Computed values

| Formula | Functional | Remark | Result | observed |
|---|---|---|---|---|
| interface of In0.1875Al0.75Ga0.0625As with AlAs, pseudomorphic on In0.1875Al0.75Ga0.0625As(001) | HSE06 + SOC | - | conduction-band edge of AlAs above that of In0.1875Al0.75Ga0.0625As -0.169 eV; valence-band edge of In0.1875Al0.75Ga0.0625As above that of AlAs 0.104 eV; calculated band gap Eg of In0.1875Al0.75Ga0.0625As 1.94 eV; calculated band gap Eg of AlAs 1.88 eV | - |
| interface of KNbO3 with SrTiO3, pseudomorphic on SrTiO3(001) | a dielectric-dependent hybrid + SOC | this method failed a lab check: barrier for electrons | conduction-band edge of SrTiO3 above that of KNbO3 0.708 eV | - |
| interface of In0.0625Al0.375Ga0.5625Sb with Al0.4375Ga0.5625Sb, pseudomorphic on GaSb(001) | HSE06 + SOC | - | conduction-band edge of Al0.4375Ga0.5625Sb above that of In0.0625Al0.375Ga0.5625Sb 0.0213 eV; valence-band edge of In0.0625Al0.375Ga0.5625Sb above that of Al0.4375Ga0.5625Sb 0.0534 eV; calculated band gap Eg of In0.0625Al0.375Ga0.5625Sb 1.04 eV; calculated band gap Eg of Al0.4375Ga0.5625Sb 1.12 eV | - |
| CaZrO3/La0.5Y0.5ScO3 on PrScO3(001) | a dielectric-dependent hybrid + SOC | this method failed a lab check: barrier for electrons | conduction-band edge of La0.5Y0.5ScO3 above that of CaZrO3 0.636 eV | - |
| interface of Si0.28125Ge0.71875 with Si0.15625Ge0.84375, pseudomorphic on Si0.25Ge0.75(110) | HSE06 + SOC | - | conduction-band edge of Si0.15625Ge0.84375 above that of Si0.28125Ge0.71875 0.0599 eV; valence-band edge of Si0.28125Ge0.71875 above that of Si0.15625Ge0.84375 -0.122 eV; calculated band gap Eg of Si0.28125Ge0.71875 0.948 eV; calculated band gap Eg of Si0.15625Ge0.84375 0.885 eV | - |
| interface of In0.75Ga0.25As0.9375P0.0625 with InAs, pseudomorphic on InAs(001) | HSE06 + SOC | - | conduction-band edge of InAs above that of In0.75Ga0.25As0.9375P0.0625 -0.0446 eV; valence-band edge of In0.75Ga0.25As0.9375P0.0625 above that of InAs 0.0651 eV; calculated band gap Eg of In0.75Ga0.25As0.9375P0.0625 0.279 eV; calculated band gap Eg of InAs 0.300 eV | - |
| InAs0.625P0.375/In0.875Ga0.125As0.3125P0.6875 on InP(110) | HSE06 + SOC | - | conduction-band edge of In0.875Ga0.125As0.3125P0.6875 above that of InAs0.625P0.375 0.100 eV; valence-band edge of InAs0.625P0.375 above that of In0.875Ga0.125As0.3125P0.6875 0.241 eV; calculated band gap Eg of InAs0.625P0.375 0.726 eV; calculated band gap Eg of In0.875Ga0.125As0.3125P0.6875 1.07 eV | - |
| interface of AgNbO3 with PbTiO3, pseudomorphic on AgNbO3(001) | a dielectric-dependent hybrid + SOC | this method failed a lab check: barrier for electrons | conduction-band edge of PbTiO3 above that of AgNbO3 0.454 eV | - |
| interface of GaSb with In0.5625Ga0.4375As0.6875Sb0.3125, pseudomorphic on GaSb(001) | HSE06 + SOC | - | conduction-band edge of In0.5625Ga0.4375As0.6875Sb0.3125 above that of GaSb -0.713 eV; valence-band edge of GaSb above that of In0.5625Ga0.4375As0.6875Sb0.3125 0.259 eV; calculated band gap Eg of GaSb 0.589 eV | - |
| interface of MgS0.375Se0.625 with Hg0.5625Cd0.4375S, pseudomorphic on InP(001) | HSE06 + SOC | - | conduction-band edge of Hg0.5625Cd0.4375S above that of MgS0.375Se0.625 -1.94 eV; valence-band edge of MgS0.375Se0.625 above that of Hg0.5625Cd0.4375S -0.697 eV; calculated band gap Eg of MgS0.375Se0.625 3.69 eV; calculated band gap Eg of Hg0.5625Cd0.4375S 1.04 eV | - |
| K0.5Na0.5TaO3/Ba0.5Pb0.5TiO3 on Ba0.5Pb0.5TiO3(001) | a dielectric-dependent hybrid + SOC | this method failed a lab check: barrier for electrons | conduction-band edge of Ba0.5Pb0.5TiO3 above that of K0.5Na0.5TaO3 -0.318 eV | - |
| interface of GaAs with In0.625Al0.375P, pseudomorphic on GaAs(001) | HSE06 + SOC | - | conduction-band edge of In0.625Al0.375P above that of GaAs 0.282 eV; valence-band edge of GaAs above that of In0.625Al0.375P 0.599 eV; calculated band gap Eg of GaAs 1.30 eV; calculated band gap Eg of In0.625Al0.375P 2.19 eV | - |
| interface of In0.125Ga0.875As with In0.3125Ga0.6875P, pseudomorphic on GaAs(001) | HSE06 + SOC | - | conduction-band edge of In0.3125Ga0.6875P above that of In0.125Ga0.875As 0.412 eV; valence-band edge of In0.125Ga0.875As above that of In0.3125Ga0.6875P 0.459 eV; calculated band gap Eg of In0.125Ga0.875As 1.09 eV; calculated band gap Eg of In0.3125Ga0.6875P 1.96 eV | - |
| interface of In0.875Al0.125As0.25P0.75 with In0.75Ga0.25As0.4375P0.5625, pseudomorphic on AlP0.4375Sb0.5625(001) | HSE06 + SOC | - | conduction-band edge of In0.75Ga0.25As0.4375P0.5625 above that of In0.875Al0.125As0.25P0.75 -0.200 eV; valence-band edge of In0.875Al0.125As0.25P0.75 above that of In0.75Ga0.25As0.4375P0.5625 -0.128 eV; calculated band gap Eg of In0.875Al0.125As0.25P0.75 1.37 eV; calculated band gap Eg of In0.75Ga0.25As0.4375P0.5625 1.04 eV | - |
| interface of Ge with Si0.3125Ge0.5625Sn0.125, pseudomorphic on Ge(001) | HSE06 + SOC | - | conduction-band edge of Si0.3125Ge0.5625Sn0.125 above that of Ge 0.0149 eV; valence-band edge of Ge above that of Si0.3125Ge0.5625Sn0.125 0.0548 eV; calculated band gap Eg of Ge 0.716 eV; calculated band gap Eg of Si0.3125Ge0.5625Sn0.125 0.785 eV | - |
| Si0.46875Ge0.46875Sn0.0625/Si0.125Ge0.875 on Si0.5Ge0.5(001) | HSE06 + SOC | - | conduction-band edge of Si0.125Ge0.875 above that of Si0.46875Ge0.46875Sn0.0625 0.184 eV; valence-band edge of Si0.46875Ge0.46875Sn0.0625 above that of Si0.125Ge0.875 -0.224 eV; calculated band gap Eg of Si0.46875Ge0.46875Sn0.0625 0.817 eV; calculated band gap Eg of Si0.125Ge0.875 0.777 eV | - |
| interface of InAs with In0.3125Ga0.6875As, pseudomorphic on InP(001) | HSE06 + SOC | - | conduction-band edge of In0.3125Ga0.6875As above that of InAs 0.193 eV; valence-band edge of InAs above that of In0.3125Ga0.6875As 0.0770 eV; calculated band gap Eg of InAs 0.319 eV; calculated band gap Eg of In0.3125Ga0.6875As 0.589 eV | - |
| interface of In0.3125Al0.6875As with InP, pseudomorphic on InP(001) | HSE06 + SOC | - | conduction-band edge of InP above that of In0.3125Al0.6875As -0.489 eV; valence-band edge of In0.3125Al0.6875As above that of InP 0.164 eV; calculated band gap Eg of In0.3125Al0.6875As 1.71 eV; calculated band gap Eg of InP 1.38 eV | - |
| interface of AlAs0.25Sb0.75 with Hg0.4375Cd0.5625S0.6875Te0.3125, pseudomorphic on InAs(110) | HSE06 + SOC | this method failed a lab check: barrier for electrons | conduction-band edge of Hg0.4375Cd0.5625S0.6875Te0.3125 above that of AlAs0.25Sb0.75 -1.35 eV | - |
| interface of Hg0.375Cd0.625S0.4375Te0.5625 with Zn0.1875Cd0.8125Se0.8125Te0.1875, pseudomorphic on Hg0.4375Zn0.5625Te(001) | HSE06 + SOC | - | conduction-band edge of Zn0.1875Cd0.8125Se0.8125Te0.1875 above that of Hg0.375Cd0.625S0.4375Te0.5625 0.270 eV; valence-band edge of Hg0.375Cd0.625S0.4375Te0.5625 above that of Zn0.1875Cd0.8125Se0.8125Te0.1875 0.267 eV; calculated band gap Eg of Hg0.375Cd0.625S0.4375Te0.5625 0.658 eV; calculated band gap Eg of Zn0.1875Cd0.8125Se0.8125Te0.1875 1.19 eV | - |
| interface of Zn0.75Mg0.25Se with Hg0.3125Mg0.6875S, pseudomorphic on GaAs(001) | HSE06 + SOC | - | conduction-band edge of Hg0.3125Mg0.6875S above that of Zn0.75Mg0.25Se -0.541 eV; valence-band edge of Zn0.75Mg0.25Se above that of Hg0.3125Mg0.6875S 0.592 eV; calculated band gap Eg of Zn0.75Mg0.25Se 2.54 eV; calculated band gap Eg of Hg0.3125Mg0.6875S 2.59 eV | - |
| interface of ZnSe with Hg0.1875Mg0.8125S, pseudomorphic on GaAs(001) | HSE06 + SOC | - | conduction-band edge of Hg0.1875Mg0.8125S above that of ZnSe -0.226 eV; valence-band edge of ZnSe above that of Hg0.1875Mg0.8125S 1.10 eV; calculated band gap Eg of ZnSe 2.32 eV; calculated band gap Eg of Hg0.1875Mg0.8125S 3.19 eV | - |
| interface of ZnS0.625Te0.375 with Hg0.0625Zn0.9375Se0.9375Te0.0625, pseudomorphic on ZnSe(110) | HSE06 + SOC | - | conduction-band edge of Hg0.0625Zn0.9375Se0.9375Te0.0625 above that of ZnS0.625Te0.375 -0.224 eV; valence-band edge of ZnS0.625Te0.375 above that of Hg0.0625Zn0.9375Se0.9375Te0.0625 0.194 eV; calculated band gap Eg of ZnS0.625Te0.375 2.00 eV; calculated band gap Eg of Hg0.0625Zn0.9375Se0.9375Te0.0625 1.97 eV | - |
| interface of Zn0.0625Cd0.9375Te with In0.5Al0.5Sb, pseudomorphic on Zn0.0625Cd0.9375Te(110) | HSE06 + SOC | this method failed a lab check: barrier for electrons | conduction-band edge of In0.5Al0.5Sb above that of Zn0.0625Cd0.9375Te -0.0561 eV | - |
| interface of InP with In0.5Ga0.5As, pseudomorphic on InP(110) | HSE06 + SOC | - | conduction-band edge of In0.5Ga0.5As above that of InP -0.295 eV; valence-band edge of InP above that of In0.5Ga0.5As -0.446 eV; calculated band gap Eg of InP 1.38 eV; calculated band gap Eg of In0.5Ga0.5As 0.644 eV | - |
| interface of In0.5625Al0.4375As with In0.5Al0.125Ga0.375As, pseudomorphic on InP(001) | HSE06 + SOC | - | conduction-band edge of In0.5Al0.125Ga0.375As above that of In0.5625Al0.4375As -0.317 eV; valence-band edge of In0.5625Al0.4375As above that of In0.5Al0.125Ga0.375As -0.151 eV; calculated band gap Eg of In0.5625Al0.4375As 1.29 eV; calculated band gap Eg of In0.5Al0.125Ga0.375As 0.825 eV | - |
| interface of Ge with Hg0.125Cd0.3125Mg0.5625S, pseudomorphic on Ge(110) | HSE06 + SOC | this method failed a lab check: barrier for electrons | conduction-band edge of Hg0.125Cd0.3125Mg0.5625S above that of Ge -0.213 eV | - |
| interface of AlSb with InAs, pseudomorphic on AlSb(110) | HSE06 + SOC | - | conduction-band edge of InAs above that of AlSb -1.55 eV; valence-band edge of AlSb above that of InAs 0.145 eV; calculated band gap Eg of AlSb 1.54 eV; calculated band gap Eg of InAs 0.135 eV | the interface of AlSb with InAs: conduction band offset = 1.35 eV (AlSb's edge is the higher, 300 K), valence band offset = 0.13 eV (in size) |
| Al0.5Ga0.5As/In0.3125Al0.6875P on GaAs(001) | HSE06 + SOC | - | conduction-band edge of In0.3125Al0.6875P above that of Al0.5Ga0.5As -0.387 eV; valence-band edge of Al0.5Ga0.5As above that of In0.3125Al0.6875P 0.517 eV; calculated band gap Eg of Al0.5Ga0.5As 1.96 eV; calculated band gap Eg of In0.3125Al0.6875P 2.09 eV | - |
| interface of In0.1875Al0.125Ga0.6875As0.5P0.5 with GaAs0.5P0.5, pseudomorphic on GaAs(001) | HSE06 + SOC | - | conduction-band edge of GaAs0.5P0.5 above that of In0.1875Al0.125Ga0.6875As0.5P0.5 0.0753 eV; valence-band edge of In0.1875Al0.125Ga0.6875As0.5P0.5 above that of GaAs0.5P0.5 -0.119 eV; calculated band gap Eg of In0.1875Al0.125Ga0.6875As0.5P0.5 1.78 eV; calculated band gap Eg of GaAs0.5P0.5 1.73 eV | - |
| interface of Al0.375Ga0.625N with AlN, pseudomorphic on GaN(0001) | HSE06 + SOC | - | conduction-band edge of AlN above that of Al0.375Ga0.625N 0.941 eV; calculated band gap Eg of Al0.375Ga0.625N 3.88 eV; calculated band gap Eg of AlN 5.08 eV | - |
| β-Al0.75Ga1.25O3/β-Al0.5Ga1.5O3 on β-Al0.75Ga1.25O3(−201) | a dielectric-dependent hybrid + SOC | - | conduction-band edge of β-Al0.5Ga1.5O3 above that of β-Al0.75Ga1.25O3 -0.247 eV; calculated band gap Eg of β-Al0.75Ga1.25O3 5.95 eV; calculated band gap Eg of β-Al0.5Ga1.5O3 5.61 eV | - |